Calculated properties

| Formula | System | Method | Surface energy per unit area [J m-2] |
|---|---|---|---|
| LiNbO3-type LiO3Re(11-20) surface | 7.6 Å thin film | PBEsol | 1.30 |